Computed values

At the transition-state theory on optB88-vdW//r2SCAN+rVV10 level, the reaction PhCOOH → C7H5O2* + H* (by O-H scission, opening one of the surface's Si-O bonds; PhCOOH = benzoic acid) on a-SiO2 with an OH site density of 4.1 sites/nm² (surface cell area 1.45 nm², p = 10 Pa) (remark: r2SCAN+rVV10 missed its lab check on sticking probabilities; one patch of a glass that a learned potential made; the slab has a lower form; with estimated vibrations) shows a log10 of the rate constant of the reaction from the adsorbed state in s⁻¹ (250 °C) of 1.7.